{"compound": "As4Se3", "space_group": "R-3m, rhombohedral", "system": "P_{As} (3-fold site), substituted fraction x = 1/28", "method": "rVV10", "a [Å]": 3.858, "unit cell dimension c [Å]": 38.99, "average nearest-neighbor distance at the 3-coordinate dopant site [Å]": 2.475, "ΔV/V (per-atom volumes) [%]": -0.399}
{"compound": "Al2Ga4PSb5", "space_group": "Cm, monoclinic", "method": "DFT (r2SCAN)", "a [Å]": 7.401, "b-axis lattice constant [Å]": 4.276, "unit cell dimension c [Å]": 20.94, "volumetric mass density [g/cc]": 4.875, "average nearest-neighbor distance ⟨dNN⟩ [Å]": 2.583, "average distance from P to its 4 nearest neighbors [Å]": 2.507}
{"compound": "Ru2LaGeSi", "space_group": "I4mm, tetragonal", "method": "DFT (r2SCAN)", "a [Å]": 4.264, "unit cell dimension c [Å]": 10.08}
{"compound": "Rh2V3", "space_group": "Fmmm, orthorhombic", "method": "DFT (r2SCAN)", "a [Å]": 4.169, "b-axis lattice constant [Å]": 4.175, "unit cell dimension c [Å]": 15.57, "volumetric mass density [g/cc]": 8.791, "average nearest-neighbor distance ⟨dNN⟩ [Å]": 2.522, "average distance from Rh to its 4 nearest neighbors [Å]": 2.513}